According to HISS, H interstitial near the amorphous Al2O3/amorphous In3GaZn2O8 interface (0.5 Å into the amorphous In3GaZn2O8 from interface 1, bonded to 1 O at charge +1, bonded to 1 In + 1 Zn at charge -1) (remark: one site in one model; one charge is only metastable; its depth differs with its charge; the same calculation in HSE06 missed its lab check) has a defect level (+1/0) above E_V of a-In3GaZn2O8 of 5.56 eV. According to PBEsol on r2SCAN geometries, Mn on Ti's site in Ti2N in P42/mnm (remark: not checked against measurements) has a solution energy of Mn relative to bulk Mn and bulk Ti of 1.78 eV. According to hybrid DFT (HSE06), Mg on the Sn site in cassiterite (O2Sn) (charge -1, spin 1/2, about Cs symmetry, nucleus: Sn with 6 O at 2.01 to 2.08 Å, 4.66 Å from the atom with the most spin) (remark: the isotropic part lacks core polarization) has an isotropic ¹¹⁹Sn hyperfine coupling constant A_iso of 17.0 MHz and an A_dip(¹¹⁹Sn) (A∥ = A_iso + 2A_dip) of 0.34 MHz. According to CCSD(T)//ωB97X-D3(BJ), the gas-phase dissociative electron attachment e⁻ + Hf(NMe2)(OMe) → Hf(OMe) + NMe2⁻ (remark: not checked against measurements) has a reaction threshold energy from thermochemistry at 0 K of 3.45 eV. According to ωB97M-V//ωB97X-D3(BJ), gaseous SiF2I2 (name: difluorodiiodosilane) has an I 5p AO contribution to the excess-electron MO (optimized anion) of 48 %, a Si 3s AO contribution to the excess-electron MO (optimized anion) of 28 %, a Si 3p AO contribution to the excess-electron MO (optimized anion) of 15 %, a fraction of the excess-electron orbital not spanned by the occupied free-atom shells at the anion equilibrium geometry of 5 % and a r.m.s. radius of the attached electron's orbital in the geometry-optimised anion of 2.6 angstrom. According to HSE06 on r2SCAN+rVV10 geometries, anatase TiO2:Y,Mo (2 Y and 1 Mo at Ti sites, 8-formula-unit cell) (lowest arrangement found, stress-free, space group P1) (remark: not checked against measurements; the anatase cell is partly reconstructed) has a computed E_gap of 3.57 eV. According to PBE0-D3(BJ)/SMD//B3LYP-D4, Si–O bond cleavage in Si(OH)3-OSi(OH)3 (a cluster model of SiO2) by HF2⁻ in aqueous solution (3 further explicit waters, etchant at 1 mol/L, associative path) (remark: this method missed its lab check) has a ΔG(separated reactants → reactant complex) at 25 °C of -13.8 kJ mol⁻¹, a Gibbs energy of activation for TS1 measured from the separated reactants (Si-F formation and H transfer, 25 °C) of 37.5 kJ mol⁻¹, a relative Gibbs energy of intermediate 1 (adduct, 25 °C, separated reactants = 0) of 20.0 kJ mol⁻¹, a G_rel of the 2nd TS (H transfer, 25 °C, reference: reactants at infinite separation) of 30.0 kJ mol⁻¹, a Gibbs free energy of the second intermediate (adduct) relative to the separated reactants at 25 °C of 28.1 kJ mol⁻¹ and a Gibbs free energy change from the isolated reactants to transition state 3 (silicon–oxygen bond scission) at 25 °C of 36.2 kJ mol⁻¹. According to B3LYP-D4/C-PCM with 12 explicit outer waters, aqueous [Au(C6H4N3)(H2O)] (linear, singlet, ligand bound by 1 ring N; ligand, in any protonation state: benzotriazole) has an Au–N(ligand ring) bond length (mean) of 2.006 angstrom, a ⟨r(Au–OH2)⟩ of 2.063 angstrom, a number of H-bonds donated by the solute to the outer waters of 2 and a number of hydrogen bonds donated to the solute by outer-shell water molecules of 2.